Rb2CuAuCl6 (space group I4/mmm), (100) surface, 14.0 Å film; N12-SX; ionization potential 6.34 eV